Computed values

According to HISS + transition-state theory with a kT/h prefactor, oxygen vacancy near the a-HfO$_2$/a-SiO$_2$ interface (2.7 Å into the amorphous HfO2 from interface 1, total charge +1, reaction: H in the O vacancy → the vacancy + H on a nearby anion) (remark: one path at one site in one model; not checked against measurements) has a log₁₀ of the forward reaction rate (s⁻¹) including zero-point energy at 125 °C of -30.2, a log₁₀ of the forward reaction rate (s⁻¹) including zero-point energy at 400 °C of -12.4, a zero-point-corrected log10 of the reverse reaction rate in s⁻¹ at 125 °C of 9.6 and a zero-point-corrected log10 of the reverse reaction rate in s⁻¹ at 400 °C of 11.2. At the r2SCAN ΔSCF on r2SCAN+rVV10 geometries level, a Cl atom (bonded to Si, and to Zn of the surface) of intact adsorbed Si2Cl6 on amorphous InGaZnO$_4$ surface at a coverage of 6.9 OH per nm² (coverage = 0.86/nm2) (remark: not checked against measurements; one small patch, and a learned potential made the glass; the surface is metastable, as it has a lower form; at best metastable, as a reacted form is lower; a bond of the surface opens) shows a Cl 2p3/2 XPS chemical shift referenced to the Cl atom bonded to Si in the free Si$_2$Cl$_6$ molecule of -2.75 eV, a Cl 2p3/2 BE shift, initial-state part (reference: Cl bonded to Si in gas-phase Si$_2$Cl$_6$) of -1.40 eV and a final-state term of ΔBE(Cl 2p3/2) vs. gas-phase Si$_2$Cl$_6$ (reference Cl bonded to Si) of -1.35 eV. At the CCSD(T)//ωB97X-D3(BJ) level, gaseous RuMeF3 (name: trifluoro(methyl)ruthenium) (remark: not checked against measurements; a ground state's spin is unsure) shows a vertical IP of 10.16 eV, a vertical first electron affinity of 2.15 eV and an EA (adiabatic) of 3.25 eV. According to DFT-r2SCAN, Mg at the Σ7 (321)[-111] symmetric tilt grain boundary in bcc Mo (substituting for Mo 2.0 Å from the boundary plane, one solute atom per 0.93 nm²) (remark: this method missed its lab check) has a ΔE$_{seg}$ (bulk Mo substitutional reference, negative = exothermic segregation) of -0.09 eV.